First-principles data

Q: What does MACE-MPA-0 (machine-learned potential) give for the (110) surface of Co₃GaAl₂ [#123] (thickness t = 6.0 Å)?
A: The surface energy is 1.86 J/m2.

Task: estimate the PET-OMAD-S (machine-learned potential) result for the (010) surface of Hg₃Zn₂SeTe₄ [#44] (thickness t = 4.4 Å).
Answer: surface energy 0.19 J/m2

Task: estimate the r2SCAN result for the (110) surface of Sc3RhAu2 [P4/mmm] (9.3 Å film).
Answer: surface energy 1.26 J/m2

Q: What does PBEsol give for the (100) surface of HfNi₂Si₂ [#129] (thickness t = 7.4 Å)?
A: The surface energy is 2.26 J/m2.

Task: estimate the r2SCAN result for the (110) surface of VNi₅ [#12] (thickness t = 6.3 Å).
Answer: surface energy 2.84 J/m2

Task: estimate the PBEsol result for the (100) surface of In₂GaTe₂Se [#44] (thickness t = 4.2 Å).
Answer: surface energy 0.33 J/m2

Q: What does WC give for the (111) surface of Rb₂RuI₆ [#225] (thickness t = 12.7 Å) (remark: doubtful: it includes the strain energy of another functional's geometry)?
A: The surface energy is 0.08 J/m2.

Q: What does vdW-DF-cx give for the (001) surface of AuCuIn [#139] (thickness t = 13.6 Å) (remark: doubtful: it includes the strain energy of another functional's geometry)?
A: The surface energy is 1.04 J/m2.

Task: estimate the PET-OMat-S (machine-learned potential) result for the (100) surface of YOs₂Si₂ [#139] (thickness t = 8.2 Å).
Answer: surface energy 2.34 J/m2

Q: What does r2SCAN give for the (112̄0) surface of Mn₃Co₃Si₂ [#160] (thickness t = 7.9 Å)?
A: The surface energy is 1.91 J/m2.

Task: estimate the EAM (force field) result for the (100) surface of Co₂NiCu [#119] (thickness t = 7.0 Å).
Answer: surface energy 1.89 J/m2

Q: What does r2SCAN give for the (112̄0) surface of Sc₃Zr [#187] (thickness t = 8.1 Å)?
A: The surface energy is 1.39 J/m2.

Task: estimate the SOGGA result for the (100) surface of Ir₂CuO₆ [#136] (thickness t = 6.7 Å) (remark: doubtful: it includes the strain energy of another functional's geometry).
Answer: surface energy 1.69 J/m2

Q: What does MACE-MPA-0 (machine-learned potential) give for the (010) surface of Ti2CoNiSi2 [Pmc21] (13.8 Å film)?
A: The surface energy is 2.57 J/m2.

Task: estimate the r2SCAN result for the (001) surface of CaPtGe [#14] (thickness t = 10.5 Å).
Answer: surface energy 1.37 J/m2

Q: What does HISS give for the (112̄0) surface of PtAg₂Cu₄ [#160] (thickness t = 6.8 Å) (remark: doubtful: it includes the strain energy of another functional's geometry)?
A: The surface energy is 1.28 J/m2.

Q: What does PET-OMat-S (machine-learned potential) give for the (110) surface of Mg₄Au₃Ga [#123] (thickness t = 9.3 Å)?
A: The surface energy is 0.73 J/m2.

Q: What does r2SCAN give for the (100) surface of La₃CoBi [#140] (thickness t = 7.4 Å)?
A: The surface energy is 0.72 J/m2.

Q: What does PBEsol give for the (11-20) surface of TiTa2WN4 [P3m1] (7.2 Å film)?
A: The surface energy is 3.11 J/m2.

Task: estimate the HSE06 result for the (100) surface of Ca₂MgAsSb [#36] (thickness t = 4.4 Å).
Answer: surface energy 0.70 J/m2

Q: What does SG4 give for the (100) surface of Mg₅HfAu₆ [#12] (thickness t = 13.9 Å) (remark: doubtful: it includes the strain energy of another functional's geometry)?
A: The surface energy is 0.97 J/m2.

Q: What does r2SCAN give for the (100) surface of Ca₂SnO₄ (dicalcium stannate) [#55] (thickness t = 11.5 Å)?
A: The surface energy is 1.74 J/m2.

Q: What does LDA give for the (100) surface of Mg5Zn4 [I4/mmm] (13.1 Å film) (remark: doubtful: it includes the strain energy of another functional's geometry)?
A: The surface energy is 0.78 J/m2.

Task: estimate the SCAN+rVV10 result for the (0001) surface of CoNi₂Al₄ [#166] (thickness t = 19.4 Å) (remark: doubtful: it includes the strain energy of another functional's geometry).
Answer: surface energy 1.95 J/m2

Task: estimate the HSE06 result for the (112̄0) surface of ZnMoF₆ [#148] (thickness t = 13.0 Å) (remark: doubtful: it includes the strain energy of another functional's geometry).
Answer: surface energy 0.55 J/m2

Task: estimate the PET-MAD-S 1.6+D3(BJ) (machine-learned potential) result for the (112̄0) surface of CaMg₅P₄ [#164] (thickness t = 6.3 Å).
Answer: surface energy 1.24 J/m2

Task: estimate the r2SCAN result for the (110) surface of La5Se4S [I4/mmm] (6.0 Å film).
Answer: surface energy 0.54 J/m2

Task: estimate the r2SCAN result for the (010) surface of SrS₂ (strontium disulfide) [#15] (thickness t = 4.5 Å).
Answer: surface energy 0.67 J/m2

Task: estimate the MACE-MPA-0 (machine-learned potential) result for the (100) surface of Pb₃Sn₂SeTe₄ [#44] (thickness t = 6.7 Å).
Answer: surface energy 0.36 J/m2

Task: estimate the mBEEF result for the (100) surface of HfNb2N [P4/nmm] (8.1 Å film) (remark: doubtful: it includes the strain energy of another functional's geometry).
Answer: surface energy 2.25 J/m2

Task: estimate the PET-OMat-S (machine-learned potential) result for the (001) surface of MgPd₂ [#62] (thickness t = 12.2 Å).
Answer: surface energy 1.28 J/m2

Q: What does r2SCAN give for the (100) surface of ordered In₀.₈Ga₀.₂As [#82] (thickness t = 19.0 Å)?
A: The surface energy is 0.89 J/m2.